Simulation summary

- AgGaSiTe₄ [I4̄, no. 82]: r2SCAN+rVV10 theoretical minimum direct band gap 1.79 eV
- Cu₂ZnI₄ [I4̄2m, no. 121]: r2SCAN+rVV10 V/N 30 Å3/atom
- CaSbO₂I [P2₁/m, no. 11]: r2SCAN+rVV10 V/N 22 Å3/atom
- K₂NiS₂ [Immm, no. 71]: r2SCAN+rVV10 ε_s 8
- RbGdS₂ [R3̄m, no. 166]: r2SCAN+rVV10 mass per unit volume 4.62 g/cm3, formation energy ΔE_cp relative to the most competing phases -184 meV/atom, cohesive energy 4.96 eV/atom
- K3Au3Bi2 [R-3m]: DD-r2SCANH with spin-orbit coupling theoretical band gap 0.8 eV
- MgPd4PtSe [P4/mmm]: GGA-PBEsol V/N 16 Å3/atom
- Ba₂HgBr₆ [R3̄, no. 148]: an independent-particle absorption spectrum (r2SCAN, shifted to HSE06's gap) photon energy at which the absorption coefficient reaches 1 μm⁻¹ 3.51 eV, electronic contribution to the relative permittivity at the independent-particle level 3.80, ν_d 18.4, polarization-dependent absorption edge shift 0.34 eV, theoretical optical absorption edge minus bandgap 0.37 eV
- SrInGa [P6₃/mmc, no. 194]: r²SCAN V/N 29 Å3/atom
- Sr₃Ga₂TiO₈ [Pc, no. 7]: at 0 K, r2SCAN largest clamped electro-optic coefficient 19.89 pm/V, maximum clamped electro-optic figure of merit n³r 167.9 pm/V, largest clamped electro-optic figure of merit n³r/ε with ε along the field 4.80 pm/V
- LaSn [Cmcm]: r2SCAN+rVV10 net spin moment 0.0 μB/atom
- TiAl₂B₄ [Immm, no. 71]: GGA-PBEsol V/N 9 Å3/atom